Within PBEsol on r2SCAN geometries, dissolved In in RhAl in Pm-3m (rich limits set by the pure elements or spontaneous vacancies, ignoring other compounds) (remark: the same calculation in r2SCAN missed its lab check) is found to have an equilibrium activation energy Q for diffusion via Al vacancies in the Rh-rich limit, measured from its lowest-energy site of 2.07 eV and an equilibrium activation energy for diffusion by the Al vacancy mechanism, relative to its most stable site (Al-rich limit) of 4.00 eV.
Within RPBE on r2SCAN geometries, Na impurity in NbAl₃ (niobium trialuminide) in I4/mmm, #139 (chemical potentials bounded by the elemental phases or spontaneous vacancy formation, competing compounds not considered) (remark: the same calculation in r2SCAN missed its lab check; this route is in doubt) is found to have an equilibrium activation energy Q for diffusion via Al vacancies in the Nb-rich limit, measured from its lowest-energy site of 2.80 eV and an equilibrium activation energy for diffusion by the Al vacancy mechanism, relative to its most stable site (Al-rich limit) of 4.45 eV.
Within PBEsol on r2SCAN geometries, Sn impurity in AuAl₂ (gold dialuminide) in Fm3̄m, #225 (chemical potentials bounded by the elemental phases or spontaneous vacancy formation, competing compounds not considered) (remark: the same calculation in r2SCAN missed its lab check) is found to have an equilibrium activation energy Q for diffusion via Al vacancies in the Au-rich limit, measured from its lowest-energy site of 1.87 eV and an equilibrium activation energy for diffusion by the Al vacancy mechanism, relative to its most stable site (Al-rich limit) of 2.60 eV.
Be impurity in ScAl in Pm3̄m, #221 (chemical potentials bounded by the elemental phases or spontaneous vacancy formation, competing compounds not considered) was studied in PBEsol on r2SCAN geometries (remark: the same calculation in r2SCAN missed its lab check; this route is in doubt), where its equilibrium activation energy Q for diffusion via Al vacancies in the Sc-rich limit, measured from its lowest-energy site equals 3.23 eV and its equilibrium activation energy for diffusion by the Al vacancy mechanism, relative to its most stable site (Al-rich limit) equals 4.19 eV.
Within PBEsol on r2SCAN geometries, Ti impurity in PtAl₂ (platinum dialuminide) in Fm3̄m, #225 (chemical potentials bounded by the elemental phases or spontaneous vacancy formation, competing compounds not considered) (remark: the same calculation in r2SCAN missed its lab check) is found to have an equilibrium activation energy Q for diffusion via Al vacancies in the Pt-rich limit, measured from its lowest-energy site of 2.20 eV and an equilibrium activation energy for diffusion by the Al vacancy mechanism, relative to its most stable site (Al-rich limit) of 3.49 eV.
Within optB86b-vdW on r2SCAN geometries, Pt impurity in Ni₂Al₃ in P3̄m1, #164 (chemical potentials bounded by the elemental phases or spontaneous vacancy formation, competing compounds not considered) (remark: the same calculation in r2SCAN missed its lab check; this route is in doubt) is found to have an equilibrium activation energy Q for diffusion via Al vacancies in the Ni-rich limit, measured from its lowest-energy site of 3.01 eV and an equilibrium activation energy for diffusion by the Al vacancy mechanism, relative to its most stable site (Al-rich limit) of 6.61 eV.
Re impurity in NiAl (nickel monoaluminide) in Pm3̄m, #221 (chemical potentials bounded by the elemental phases or spontaneous vacancy formation, competing compounds not considered) was studied in RPBE on r2SCAN geometries (remark: the same calculation in r2SCAN missed its lab check; this route is in doubt), where its equilibrium activation energy Q for diffusion via Al vacancies in the Ni-rich limit, measured from its lowest-energy site equals 2.42 eV and its equilibrium activation energy for diffusion by the Al vacancy mechanism, relative to its most stable site (Al-rich limit) equals 5.48 eV.